DFT results

compound; symmetry; functional; remark; energy of mixing from LaNiBi and LaPtBi in the F-43m structure [meV/atom]
La4Ni3PtBi4; P-43m; HSE06; doubtful: it includes the strain energy of another functional's geometry; 8.883